ordered InP₀.₆As₀.₄ (112̄0) surface (#160), 4.2 Å film
functional: DFT (PBEsol)
surface energy: 0.50 J/m²

InAl₃Ga₂N₆ (#8)
functional: PET-MAD-S 1.6 (machine-learned potential)
formation energy: -1.04 eV per atom

Al5P2As3 (Imm2), (100) surface, 4.0 Å film
functional: DFT (PBEsol)
electron affinity: 3.80 eV

NbTiSiGe (#47)
functional: rSCAN
density of states within about 0.4 eV of the Fermi level: 0.474 states/eV per atom

MoVS₂Se₂ (#187)
functional: rev-vdW-DF2
density of states within about 0.4 eV of the Fermi level: 0.296 states/eV per atom
spin polarisation near the Fermi level: -8.22 %
largest spin moment on one atom: 0.754 μB

ordered Hf₀.₅Zr₀.₅O₂ (#50), Y replacing Hf, 1 in 4
functional: r2SCAN meta-GGA
net spin moment of the cell: 1 μB
largest spin moment on one atom: 0.072 μB

m-HfO₂ (001) surface, 7.9 Å film
functional: DFT (PBE)
electron affinity: 2.88 eV
measured: HfO2 (phase not stated): electron affinity = 2.7 eV

tetragonal WSi₂ (110) surface, 11.3 Å film
functional: DFT-LDA
density of states within about 0.2 eV of the Fermi level: 0.470 states/eV per atom